- Mo3PtB4 in Pmmm, orthorhombic: r2SCAN meta-GGA ΔH_f -0.36 eV per atom
- ordered Sn0.5Si0.5O2 in P312, trigonal, P312 order with 12% unlike pairs: rSCAN (remark: doubtful: it includes the strain energy of another functional's geometry) ΔE vs. P63 order 14.93 meV/atom